Simulation summary

crystal, symmetry, case, functional, remark, result
VFe4AlGe2, R-3m, on the lattice of VFe4AlSi2, PET-OMat-S (machine-learned potential), -, lowest optical phonon at the zone centre (negative if imaginary) 170.8 cm⁻¹
InAlSn2, P4/mmm, -, r2SCAN, doubtful, mean Fermi velocity 11.11 10⁵ m/s